Calculated properties

According to HSE06 with spin-orbit coupling where it matters, at 300 K, Ag₂CdSiS₄ [Pmn2₁] has an n-type DOS effective mass md* at the HSE06 level of 0.23 m0.

At the r2SCAN level, Sr2MgAg2 [C2/c] shows a bulk elastic modulus of 33 GPa.

When In0.5Ga0.5As (alloy, F-43m) is measured, the band gap is 0.81 eV. At the HSE06 level, CuAu-I ordered In₀.₅Ga₀.₅As shows a theoretical smallest direct gap of 0.62 eV, a theoretical electronic band gap Eg with SOC included of 0.49 eV, a density ρ of 5.42 g/cm^3 and an energy relative to the most stable decomposition products of 22 meV atom⁻¹.

According to r2SCAN, BaRh₃Ga₂ (213̄1) [P6/mmm] has a work function of 3.54 eV.

At the Eliashberg theory (on r2SCAN's linear response, with PBEsol's spin-orbit correction) level, SbSiTe₃ [R3m] shows a ξ_clean (r²SCAN, incl. spin-orbit coupling correction, if any) of 80 nm, a λ⟨ω²⟩ (r2SCAN, with any SOC correction) of 100 meV² and an ω_log (r2SCAN, with any SOC correction) of 7.4 meV.

According to r2SCAN, GdV₂O₄ [I4₁/amd] has a mean atomic volume of 11.4 Å³ per atom.

According to r2SCAN, HfNbSn [I4/mmm] has an enthalpy of formation of -0.35 eV/atom.

According to r2SCAN, PbSb2O6-type SrSb2O6 [P-31m] has a magnetic moment per atom of 0.00 μB/atom.